Compound & Symmetry & Method & Hyperbolic window width ΔE [eV] & CIELAB chroma & CIE L* & CIELAB a* & Yellowness (b*) & Plasma energy (minimum over polarisation directions) [eV] \\
\hline
TbOsGa3 & Pm-3m & DFT (r2SCAN) & 0.00 & 2 & 76 & 0.00 & -2 & 3.56 \\
orthorhombic TaW$_5$ & Cmmm, No. 65 & DFT (r2SCAN) & 0.00 & 3 & 79 & 2 & 2 & 6.35 \\
Hf4N3 & R3m & DFT (r2SCAN) & 0.00 & 8 & 77.1 & 0.00 & 8 & 2.08 \\
hexagonal ZrCoSn & P$\bar{6}$2m, No. 189 & DFT (r2SCAN) & 0.04 & 2 & 78.7 & 0.00 & 2 & 0.85 \\